Simulation summary

| compound | space group | functional | remark | ΔE_f [eV/atom] |
|---|---|---|---|---|
| SrPbTe2 | R-3m, #166 | rSCAN | doubtful: it includes the strain energy of another functional's geometry | -1.23 |
| ZnHfSiO5 | C2/c, #15 | r²SCAN+D3(BJ)-ATM | doubtful: it includes the strain energy of another functional's geometry | -2.93 |
| LiYSe2 | R-3m, #166 | PET-OMAD-S (machine-learned potential) | - | -1.73 |
| Sc4Co | I4/m | r²SCAN+rVV10 | doubtful: it includes the strain energy of another functional's geometry | -0.09 |
| MoWS6 | P4cc, #103 | r²SCAN+D3(BJ) | - | -0.51 |
| NiAlSb | F-43m | DFT-LDA | - | -0.40 |
| Cs2RbGaF6 | R-3, #148 | SCAN+rVV10 | doubtful | -3.11 |
| Ca2VO4 | I4/mmm, #139 | r²SCAN+rVV10 | - | -3.12 |
| MgSc2Cd | P4/mmm, #123 | DFT-LDA | - | -0.20 |
| V2Os | P-3m1, #164 | GGA-PBEsol | - | -0.36 |
| P2O2S | P-3m1, #164 | r²SCAN | - | -0.56 |
| SrPdCd4 | F-43m | MS0 | - | -0.23 |
| Ga7P4As3 | R3m, #160 | GGA-PBEsol | - | -0.36 |
| SrTaNO2 | P4mm, #99 | SevenNet-0+D3(BJ) (machine-learned potential) | - | -2.48 |
| Re2CoSn3 | Cmmm, #65 | DFT-LDA | - | 0.20 |
| CsKCd2AsP | C2/m, #12 | PET-MAD-S 1.6 (machine-learned potential) | - | -0.51 |
| PbBiO2F | P2_1/m, #11 | HSE | - | -1.48 |
| cubic Heusler Mn3Ga | - | GGA-PBEsol | not the ground state | -0.02 |
| TiRuAl2 | P4/mmm, #123 | OFR2 | - | -0.52 |
| Zr2Ni2Si | Immm, #71 | r²SCAN+rVV10 | doubtful: it includes the strain energy of another functional's geometry | -0.70 |
| Ti2Ir3Ga | P4/mmm, #123 | rVV10 | - | -0.69 |
| Al3SeS | P2/m, #10 | GGA-PBEsol | - | -0.38 |
| RbY2TlTe4 | P-6m2, #187 | GGA-PBEsol | - | -1.21 |
| NbAuB | P-62m, #189 | r²SCAN | - | 0.03 |
| Sc3CuIn3Si2 | P-62m, #189 | r²SCAN+D3(BJ)-ATM+SOC | - | -0.50 |
| CuSiAsSe | R3m, #160 | r²SCAN-L | doubtful: it includes the strain energy of another functional's geometry | -0.18 |
| LiRhPdZn | F-43m, #216 | r²SCAN | - | -0.39 |
| Lu3GeSe2 | Immm, #71 | GGA-PBEsol | - | -1.48 |
| Ca3Ag2Zn | Cmmm, #65 | PET-MAD-S 1.6 (machine-learned potential) | - | -0.27 |
| ZnTaN2 | P4/mmm, #123 | HSE | doubtful: it includes the strain energy of another functional's geometry | -0.51 |
| Nb6PdPt | Pm-3, #200 | r²SCAN | - | -0.32 |
| NaSrCdBi | F-43m | DFT-LDA | - | -0.54 |